{"compound": "Si(001)-(2×1):H surface (termination intact outside the sites involved)", "system": "gain peak (mostly the symmetric Si-H stretch of SiH3 bonded to Ge) in the infrared difference spectrum (after less before, reacting groups only, field normal to the surface, 20 cm-1 line width) of the step SiH4(g) → SiH3* + H* (at the two atoms of one dimer (bare Ge and bare Ge)), 2.4 nm² supercell", "method": "r²SCAN+rVV10", "remark": "not checked against measurements; the product may have lower forms", "IR band strength gained per cell, quoted for a single line with the same peak height [km/mol]": 29}